Computed values

## TiTe3 [P21/m], at 2 GPa
r²SCAN+D3(BJ) results
remark: without LO-TO splitting
highest optical phonon frequency at Γ: 267 1/cm

## AlCu [P6/mmm]
r²SCAN results
remark: doubtful: the k-mesh, or the interpolation on it, may be too coarse; without LO-TO splitting
highest optical phonon frequency at Γ: 361 1/cm